DFT results

Compound; Symmetry; System; Method; Remark; Result; lab value
NbTi₅; Amm2, #38; uniaxial [001] strain of -2%; r2SCAN; -; "density of states within about 0.2 eV of the Fermi level 1.235 states/eV per atom; energy relative to the unstrained cell 2.614 meV/atom; uniaxial stress, positive in tension -1.719 GPa"; -
CrS; P6₃/mmc, #194; -; HSE12s; not the ground state; computed band gap 0.00 eV; -
RbCuScF6; P312; -; MS-B86bl; -; formation energy -2.78 eV per atom; -
LaIrGe2; Cmcm; -; PET-OMat-S (machine-learned potential); -; "shear modulus (Hill average) 33.62 GPa; Young's modulus (Hill average) 90.51 GPa; Poisson's ratio (Hill average) 0.346; longitudinal speed of sound in a polycrystal 3.918 km/s; transverse speed of sound in a polycrystal 1.901 km/s; elastic Debye temperature 229.6 K"; -
CoPtNi6Si8; Pm; -; PET-OMat-S (machine-learned potential); without LO-TO splitting; highest zone-center phonon frequency 432 cm⁻¹; -
Mg3Sc2O6; R3m; -; MACE-MPA-0 (machine-learned potential); -; formation energy -3.11 eV per atom; -
In₆Co; P4/mmm, #123; uniaxial [100] strain of +1%; HISS; -; "density of states within about 0.2 eV of the Fermi level 0.447 states/eV per atom; energy relative to the unstrained cell 0.454 meV/atom; uniaxial stress, positive in tension 0.667 GPa"; -
PbCaK₂Br₆; Fm3̄m, #225; -; SCAN; -; "onset of strong absorption (10 per μm) 4.382 eV; reflectance at 589 nm 9.464 %; refractive index at 589 nm 1.889; extinction coefficient at 589 nm 0.000; refractive index at 193 nm 1.595; extinction coefficient at 193 nm 1.363"; -
SeO₂; Pmc2₁, #26; (010)-plane biaxial strain: -1%; DSH; -; "onset of strong absorption (10 per μm) 6.917 eV; reflectance at 589 nm 9.984 %; refractive index at 589 nm 1.924; extinction coefficient at 589 nm 0.000; refractive index at 193 nm 2.489; extinction coefficient at 193 nm 0.000"; unstrained SeO2 (P42/mbc): refractive index 1.76 (at 589 nm)
CaGe₄O₉; C2, #5; (010)-plane biaxial strain: -0.5%; r2SCAN; -; computed band gap 3.93 eV; -
CoNbTaTi; F4̄3m, #216; -; r2SCAN; doubtful; mean Fermi velocity 2.549 10⁵ m/s; -
Mo₁₅Ta; Pm3̄m, #221; (001)-plane biaxial strain: +1.5%; HSE06; -; "density of states within about 0.4 eV of the Fermi level 0.450 states/eV per atom; mean in-plane stress, positive in tension 8.197 GPa"; -